Computed values

H at an interstitial site in amorphous In-Ga-Zn oxide (In:Ga:Zn = 4:1:1 at. ratio) by HSE (remark: a learned potential made the glass; not checked against measurements; the RPA puts such levels lower in energy; some of its traps are shallow in r2SCAN, and may ionise in a larger cell) -> σ[ε(+1/-1)] over sites, any downhill hops included for each charge state 0.22 eV
one H captured at an O vacancy in the amorphous phase of In2O3 (cells of 150 atoms) by DD-PBE0 (remark: a learned potential made the glass; not checked against measurements; leaves out sites that trap nothing; some of its traps are shallow in r2SCAN, and may ionise in a larger cell) -> std. dev. of the charge-state transition level ε(+1/-1) over sites 0.49 eV, σ[ε(+1/-1)] over sites, any downhill hops included for each charge state 0.39 eV
interstitial O in amorphous In-Ga-Zn oxide (In:Ga:Zn = 3:1:2) by HSE06 (relaxed in HSE06) (remark: a learned potential made the glass; not checked against measurements, and a related check on crystals missed) -> std. dev. of the charge-state transition level ε(0/-2) over sites 0.14 eV, SD over sites of the (0/-2) CTL above the VBM 0.15 eV